1. B1 MgO, boron-vacancy pair (BMg–VMg), Cs-symmetric defect, net charge -1: PBEsol at r2SCAN's lattice average distance between the defect B atom and 2 neighboring O atoms 1.392 Å